First-principles data

According to EAM (force field), CuMoFe₂Pt₄ (P4/mmm) ((001)-plane biaxial strain: +1.5%, cell clamped out of plane) has an E_strained − E_unstrained of 8.248 meV/atom and an avg. in-plane stress (+ = tension) of 6.300 GPa.
At the WC level, CdNbF₆ (Fm3̄m) shows a calculated bandgap energy of 0.00 eV.
According to PET-OMat-S (machine-learned potential), Sr2MgO2I2 (C2/m) (+2% biaxial strain in the (001) plane) has an E_strained − E_unstrained of 4.994 meV/atom and an avg. in-plane stress (+ = tension) of 1.524 GPa.
According to LDA, RbMgBiCl6 (P312) (at 1.5 GPa) has a calculated minimum vertical band gap of 3.715 eV.